{"compound": "CoAgCu3", "space_group": "R3m", "system": "-2% biaxial strain in the (0001) plane", "method": "MACE-MPA-0 (machine-learned potential)", "energy relative to the unstrained structure [meV atom⁻¹]": 9.619, "mean biaxial stress (tension positive) [GPa]": -6.173}
{"compound": "FeCo2PtN", "space_group": "P4/mmm", "system": "biaxial ε_∥ = +2%, (001) plane", "method": "PBEsol", "lattice parameter along the a axis [Å]": 3.813, "unit-cell parameter c [Å]": 3.766, "theoretical density [g/cm³]": 11.61, "mean nearest-neighbour distance [Å]": 2.052, "distance from iron to the closest atom in its first coordination shell [Å]": 1.883, "maximum first-shell bond length around iron [Å]": 1.883}
{"compound": "chalcopyrite MgSiP2", "space_group": "I-42d", "system": "+1% uniaxial strain along [100]", "method": "PBEsol+D3", "effective mass of electrons [m0]": 0.33}
{"compound": "UPd2Si2", "space_group": "I4/mmm", "method": "PBEsol", "theoretical density [g/cm³]": 10.29, "mean nearest-neighbour distance [Å]": 2.505, "lattice parameter along the a axis [Å]": 3.995, "unit-cell parameter c [Å]": 10.25, "average distance from the Pd site to its 4 nearest neighbors [Å]": 2.450, "measured": "a = 4.121 Å (ThCr2Si2 type)"}